We ran scalar-relativistic Hartree-Fock on a two-atom system of uncharged F and Hg in free space (CM-frame energies, classical scattering off the repulsive wall of the lowest electronic state found) (remark: not checked against measurements) and found that its momentum-transfer cross section (at 100 eV) is 3.41 Å², its momentum-transfer cross section (at 300 eV) is 2.06 Å², its momentum-transfer cross section (at 1000 eV) is 1.06 Å² and its momentum-transfer cross section (at 3000 eV) is 0.519 Å².
We ran PBEsol ΔSCF on r²SCAN+rVV10 geometries on a Cl atom (bonded to Ti of the surface; accepting an H bond from O; one of 2 alike) of reacted Cl2 (split into 2 × Cl (on Ti)) on (111) face of TiN with a full O adlayer, one-third H-capped, occupying the positions of the missing next N layer (adsorption density 1.08 nm⁻²) (remark: its lab check passed, but had no case like this; an idealized termination; other products may be lower) and found that its core-level Cl 2p3/2 binding energy (from the Fermi level, calibrated to one measured line) is 198.53 eV.
When SiH₂CH₃ adsorbed on Ru/Si-terminated CsCl-type RuSi(110) is calculated with rev-vdW-DF2 (remark: this method missed its lab check), the formation energy (against CH4(g), SiH4(g) and H2(g)) is -1.16 eV.
We ran scalar-relativistic LDA on an isolated pair of neutral Cl and Lu atoms (lowest electronic state found, relative to the separate atoms) (remark: not checked against measurements) and found that its interaction energy (0.3 Å apart) is 7060.6 eV, its interaction energy (0.35 Å apart) is 4708.5 eV, its interaction energy (0.4 Å apart) is 3258.5 eV, its interaction energy (0.45 Å apart) is 2300.2 eV, its interaction energy (0.5 Å apart) is 1643.0 eV and its interaction energy (0.6 Å apart) is 888.3 eV.
We ran r²SCAN+rVV10 on W(CO)₆/m-HfO₂(1̄11), hydroxylated (terminal OH: 2.3 nm⁻², bridging OH: 2.3 nm⁻², H₂O: 2.3 nm⁻²) (associative (non-dissociative) adsorption at 0.76 nm⁻²) (remark: not checked against measurements) and found that its adsorption energy (negative if bound) is -0.68 eV.
When an isolated pair of neutral Cl and Hg atoms (lowest electronic state found, spin-unrestricted) is calculated with scalar-relativistic r²SCAN, the expectation value of S² (1.3 Å apart) is 0.76, the expectation value of S² (1.4 Å apart) is 0.76, the expectation value of S² (1.5 Å apart) is 0.76, the expectation value of S² (1.6 Å apart) is 0.76, the expectation value of S² (1.8 Å apart) is 0.76 and the expectation value of S² (2 Å apart) is 0.76.
When the reaction O-H* + MoOF4 → O-MoOF3* + HF on β-Si₃N₄(0001) with 6.0 OH/nm² and 6.0 NH/nm² (10 Pa gas pressure, 1.50 nm² cell) is calculated with transition-state theory on optB88-vdW//r²SCAN+rVV10 (remark: r2SCAN+rVV10 missed its lab check on sticking probabilities; from a constrained structure, not a true saddle; includes a surface proton's move; the slab has a lower form; with estimated vibrations), the log10 of the net rate per site in s⁻¹, ignoring competing reactions (150 °C) is -0.7, the log10 of the net rate per site in s⁻¹, ignoring competing reactions (250 °C) is -0.4, the log10 of the net rate per site in s⁻¹, ignoring competing reactions (350 °C) is -0.3 and the log10 of the net rate per site in s⁻¹, ignoring competing reactions (450 °C) is -0.2.
We ran CCSD(T)//ωB97X-D3(BJ) on the gas-phase ligand exchange IrF6 + Al(C2H5)3 → Ir(C2H5)F5 + Al(C2H5)2F (remark: not checked against measurements; strong spin-orbit coupling is left out) and found that its reaction enthalpy at 298 K is -248.6 kJ/mol.
We ran ωB97M-V/SMD//B3LYP-D4 on the third transition state in the aqueous cleavage of the Si-O bond of SiF3-OSiH3 (a cluster model of SiO2) by acid hydrolysis with H3O⁺ (3 further explicit waters, etchant at 1 mol/L, associative path; at this point: H transfer) and found that its Si-O Wiberg bond order (bond to the leaving group) is 0.46, its intrinsic atomic orbital charge on the central Si is 2.04 e and its intrinsic atomic orbital charge on the leaving O is -0.89 e.
When Ti(CH3NCH2)(N(CH3)2)2Cp adsorbed on Al-terminated γ-TiAl(110) is calculated with RPBE//rev-vdW-DF2 (remark: the same calculation in rev-vdW-DF2 missed its lab check), the formation energy (against Ti(s), CH4(g), NH3(g) and H2(g)) is 13.10 eV.
We ran LDA on wurtzite-type Al₀.₇₅Sc₀.₂₅N with gallium substituted on 50% of the cation sites (single-domain, fully relaxed Ga₂₄Sc₁₂Al₁₂N₄₈ supercell, one special quasi-random structure) (remark: not checked against measurements) and found that its piezoelectric constant e33 is 1.79 C/m², its piezoelectric constant e31 is -0.62 C/m², its piezoelectric constant e15 is -0.31 C/m² and its piezoelectric constant e31,f of a clamped film is -1.49 C/m².
We ran HSE06 ΔSCF on r²SCAN geometries on a Ga atom (neighbours O at 1.83, 1.89 and 1.89 Å; H at 1.62 Å; nearest metal Zn at 3.13 Å; 1.62 Å from the defect) at an O vacancy holding one H (charge -1; as H on metal; the missing O was bonded to 1 In, 1 Ga and 1 Zn; nearest metals Ga at 1.8 Å, Zn at 2.1 Å, In at 2.7 Å, In at 3.0 Å and Zn at 3.0 Å) in amorphous oxide with a metal composition of In:Ga:Zn = 5:1:6 (remark: not checked against measurements; a learned potential made the glass; it may ionize in a larger cell; metals trap two of the electrons, and in HSE06 such forms are almost never as stable as charge +1; includes a lasting rearrangement of the glass; without the cell's charged background, about 0.2 eV higher per unit of positive charge) and found that its core-level Ga 2p binding-energy shift (relative to its element's mean in the defect-free film) is 0.56 eV.
When an As atom occupying an O lattice site (AsO) in beta-Ga₂O₃ (C2/m, no. 12) (charge +2, spin 1/2, on the O site with 3 Ga at a mean 1.91 Å, about C1 symmetry, nucleus: O with 3 Ga at 1.84 to 1.98 Å, 2.96 Å from the atom with the most spin) is calculated with PBEsol on HSE06 geometries (remark: this charge is never the stable one), the isotropic ¹⁷O hyperfine coupling a is -35.1 MHz, the axial ¹⁷O hyperfine coupling b (A∥ = a + 2b) is -9.98 MHz, the quadrupole coupling eQVzz/h of ¹⁷O is 5.51 MHz and the net spin on the atom (in its Voronoi cell) is 0.069 electrons.
We ran B2GP-PLYP-D3(BJ)//ωB97X-D3(BJ) on gaseous NEtMe (name: ethylmethylaminyl radical) (remark: not checked against measurements) and found that its adiabatic ionization energy (the cation is rearranged) is 5.17 eV, its vertical electron affinity is 0.38 eV and its anion vertical detachment energy is 0.64 eV.
When an Os interstitial defect (Osᵢ) in Si (charge +1, spin 1/2, about D2d symmetry, nucleus: Si with 4 Si at 2.36 to 2.38 Å and 1 Os at 2.75 Å, 2.75 Å from the atom with the most spin, mean of 2 alike) is calculated with HSE06 (remark: sensitive to the k-mesh; rough, as it's sensitive to the k-mesh; the isotropic part lacks core polarization), the isotropic ²⁹Si hyperfine coupling a is 5.31 MHz and the axial ²⁹Si hyperfine coupling b (A∥ = a + 2b) is -1.11 MHz.
When an O atom (neighbours Ga at 1.89 Å (which has 4 O), Ga at 2.00 Å (3 O), In at 2.16 Å (5 O); 2.86 Å from the defect) at an O vacancy (charge 0; the missing O was bonded to 1 Ga and 2 Zn; nearest metals Ga at 1.4 Å, Zn at 1.6 Å, Zn at 2.4 Å, Zn at 3.2 Å and In at 3.5 Å) in amorphous InGaZnO4 of low density (5.24 g/cm³) is calculated with r²SCAN with a full core hole (remark: such values missed their lab check; a learned potential made the glass), the shift of the onset of the O K-edge absorption (relative to the same atom without the defect) is -0.71 eV and the shift of the centroid of the O K-edge absorption (relative to the same atom without the defect) is -0.09 eV.